Simulation summary

When orthorhombic ZrBi<sub>2</sub> (Pnma, #62) (slab: large) is calculated with DFT (r2SCAN), the meta-GGA (r2SCAN) adsorption energy for *H is -0.62 eV, the meta-GGA (r2SCAN) adsorption energy for *N is -1.65 eV and the r2SCAN adsorption energy of H relative to that of N is 1.03 eV.
When orthorhombic Ti<sub>2</sub>Ni<sub>3</sub>Sb<sub>3</sub>(100) (Imm2, #44) (slab: large) is calculated with DFT (r2SCAN), the meta-GGA (r2SCAN) adsorption energy for *H is -0.58 eV, the meta-GGA (r2SCAN) adsorption energy for *N is -0.87 eV and the r2SCAN adsorption energy of H relative to that of N is 0.29 eV.